MnFe4Co6Si [#71], dilute Cu dopant
functional: r2SCAN
E_sol(Cu): 0.61 eV
Cu dissolution enthalpy under solute-saturated conditions: 0.61 eV
misfit volume of Cu: -1.3 Å3
enthalpy of solution at saturation relative to that from the pure element: 0.00 eV

LiBe2BO4 [#31]
functional: r2SCAN
shear modulus μ: 141 GPa
Young's modulus of elasticity: 342 GPa

Na4SnSe4 [P-421c]
functional: HSE06
calculated band gap: 2.48 eV
measured: Na4SnSe4 (tetragonal): band gap = 2.17 eV (single crystal)

CdZnSn2O6 [#146]
functional: r2SCAN
calculated band gap: 1.98 eV

La12BiMg3Al5Se27 [#143]
functional: r2SCAN
cell volume per atom: 26.8 Å3/atom

WPt2 (0001) [#194]
functional: r2SCAN
γ_surf: 1.46 J/m²

Al2CS [#164]
functional: HSE06
calculated Eg^dir: 4.03 eV

Hf4SiN3 [#194]
functional: r2SCAN
shear modulus μ: 121 GPa
Young's modulus of elasticity: 308 GPa